[RPBE] H2S adsorbate on the clean (0001) surface of ruthenium, coverage 0.99 × 10¹⁴ cm⁻², molecular state (remark: at best metastable, as a reacted form is lower in r2SCAN+rVV10): shortest S-Ru bond length between adsorbate and surface = 2.35 angstrom